DFT results

| formula | space group | case | theory | remark | result |
|---|---|---|---|---|---|
| amorphous In-Ga-Zn oxide (In:Ga:Zn = 1:4:1) | - | Ga atom (bonded to 4 O; 2.34 Å from the defect) at an O vacancy holding one H (charge -1; as H on metal; the missing O was bonded to 3 Ga; nearest metals Ga at 1.5 Å, Ga at 1.6 Å, Ga at 2.1 Å, Ga at 2.7 Å and Ga at 3.4 Å) | HSE06 on r2SCAN geometries | such values missed their lab check; a learned potential made the glass; metals trap two of the electrons, and in HSE06 such forms are almost never as stable as charge +1 | quadrupole coupling C_Q of ⁷¹Ga -21.0 MHz |
| rutile titania | - | V<sub>O</sub> defect, charge 0, spin 1, about C1 symmetry, nucleus: Ti with 6 O at 1.98 to 2.05 Å, 5.45 Å from the atom with the most spin | HSE | hardly checked against measurements for such a metal; much of the isotropic part may be the PAW potential's error; the orbital term is left out, and may be large | isotropic ⁴⁷Ti hyperfine coupling a 14.6 MHz |
| the gas-phase ion-pair formation e⁻ + GaCpCl2 → GaCpCl⁺ + Cl⁻ + e⁻ | - | - | r2SCAN-D4//ωB97X-D3(BJ) | not checked against measurements | thermochemical threshold energy at 0 K 7.19 eV |
| Si2N2O | Cmc21 | vacancy of N next to interstitial H, charge -1, spin 1/2, about C1 symmetry, nucleus: Si with 1 O at 1.65 Å, 2 N at 1.75 to 1.77 Å and 1 Si at 2.52 Å, 3.11 Å from the atom with the most spin | PBEsol on HSE06 geometries | this charge is never the stable one | net spin on the atom (in its Voronoi cell) 0.141 electrons |
| low-density amorphous structure of InGaZnO<sub>4</sub> at 4.75 grams per cubic centimetre | - | Zn atom (bonded to 4 O at 1.94 to 2.01 Å), undefected host, quenched structure no. 5 | r²SCAN | such values missed their lab check; a learned potential made the glass | quadrupole coupling C_Q of ⁶⁷Zn -14.2 MHz; field-gradient asymmetry η 0.81 |
| gas-phase reaction Ga(NiPr2)3 → Ga(NiPr2)2 + NiPr2 | - | - | r2SCAN-D4//PBE0-D3(BJ) | not checked against measurements | bond dissociation enthalpy at 298 K 250.3 kJ/mol |
| Li<sub>7</sub>Pb<sub>2</sub> | P-3m1 | r2SCAN-relaxed structure | LAK | - | mean Fermi velocity 7.44 ×10⁵ m/s |
| the aqueous cleavage of the Al-F bond of AlF2(H2O)3-F by F⁻ | - | 3 further explicit waters, etchant at 1 mol/L, a path on which the metal first binds the new group | LC-ωPBE-D3(BJ)/SMD//B3LYP-D4 | this method missed its lab check; the change with temperature is unreliable; ωB97M-V's barriers on metals are below measured ones | log10 of the Eyring rate per bond in s⁻¹ (80 °C, 1 mol/L of etchant) 6.5 |
| clean (0001) facet of Ru | - | reaction [C5H6O2]H* + RuCp2 → [C5H6O2]Ru(C5H5)* + CpH (RuCp2 = bis(cyclopentadienyl)ruthenium) at a full inhibitor layer of acetylacetone (enol) (bound by Hacac → C5H7O2* + ½ H2; 2.5 per nm²), less one molecule per cell,, at a gas pressure of 10 Pa, in a 1.57 nm² simulation cell | transition-state theory on optB88-vdW//r2SCAN+rVV10 | not checked against measurements; from a constrained structure, not a true saddle; with estimated vibrations | log10 of the rate constant of the reaction from the adsorbed state in s⁻¹ (250 °C) 4.5 |
| amorphous SiO<sub>2</sub> with 4.1×10¹⁴ OH/cm² | - | reaction O-H* + O-Si(OEt)3* → (O)2Si(OEt)2* + EtOH (later ligand exchange; following O-H* + Si(OEt)4 → O-Si(OEt)3* + EtOH; the grafted Si is bonded to one O of the surface), 1.45 nm² supercell | HSE06-D3(BJ)//r2SCAN+rVV10 | not checked against measurements; one patch of a glass that a learned potential made | reaction energy (to the separated products) 1.06 eV; reaction energy (to the separated products, at the best site found) 0.79 eV; reaction energy (to the adsorbed products, before desorption) 0.65 eV; desorption energy of the gaseous product 0.41 eV |
| cubic Y2O3 | Ia-3 | Cu on Y's site, in its lowest form at each charge | HSE | not checked against measurements | relaxation volume (charge 0) -12.4 Å³ |
| HfO<sub>2</sub> (polar orthorhombic, No. 29) doped with Al on 6.25% of cation sites and F on 3.12% of anion sites | - | fully relaxed, one Hf<sub>30</sub>Al<sub>2</sub>O<sub>62</sub>F<sub>2</sub> special quasirandom structure (SQS), single-domain, x_1 along the long axis and x_3 along P, with P referenced to fluorite | HSE | not checked against measurements | piezoelectric constant e33 -1.46 C/m²; piezoelectric constant e31 -2.52 C/m²; piezoelectric constant e32 -1.48 C/m²; piezoelectric constant e15 -0.63 C/m²; piezoelectric constant e24 0.57 C/m² |
| SiC (silicon carbide) | P6<sub>3</sub>mc | O on Si's site at the stacking fault (4,1) on (0001), 4H polytype, Zhdanov notation read towards the Si face, charge state 0 | PBEsol on rescaled r2SCAN geometries (VASP) | not checked against measurements | segregation energy (on the site nearest the fault plane, negative if bound, from the bulk's hexagonal site) 0.006 eV; segregation energy (on the lowest site near the fault, negative if bound, from the bulk's hexagonal site) -0.012 eV |
| gaseous Si(NMe2)2(OMe) | - | name: bis(dimethylamido)(methoxo)silicon | ωB97M-V//ωB97X-D3(BJ) | - | change in the cation's energy on relaxing from the neutral's geometry -1.60 eV; change in the anion's energy on relaxing from the neutral's geometry -0.76 eV |
| RuAl(110) (CsCl structure type) with a single S atom adsorbed per surface supercell | - | surface cell area 101 Å² | PBEsol + Boltzmann transport | the same calculation in r2SCAN missed its lab check on pure metals | diffuseness 1 - p of electron scattering (share of drift momentum lost, 0 if specular) 0.612; added resistivity times thickness per surface of a thick film (averaged over current directions) 6.65 μΩ cm nm; added resistivity times thickness per surface of a thick film (current along [001]) 2.77 μΩ cm nm; added resistivity times thickness per surface of a thick film (current along [1-10]) 10.54 μΩ cm nm; diffuse-scattering cross-section per defect 19.4 Å²; rise in resistivity times thickness over the clean surface's, scaled to one defect per nm² 2.11 μΩ cm nm |
| SrPdIn<sub>4</sub> | Cmcm | crystal structure from r2SCAN, cell edges a, c, b in order of increasing length | r2SCAN + Boltzmann transport with a constant relaxation time | this method missed its lab check on Hall coefficients for a constant mean free path; a component's sign depends on the scattering that is assumed | ordinary weak-field Hall coefficient at 295 K (negative if electron-like) (field along a) -0.079 ×10⁻¹⁰ m³/C; ordinary weak-field Hall coefficient at 295 K (negative if electron-like) (field along b) 0.200 ×10⁻¹⁰ m³/C; ordinary weak-field Hall coefficient at 295 K (negative if electron-like) (field along c) 2.15 ×10⁻¹⁰ m³/C; ordinary weak-field Hall coefficient at 295 K (negative if electron-like) (averaged over directions) 0.757 ×10⁻¹⁰ m³/C |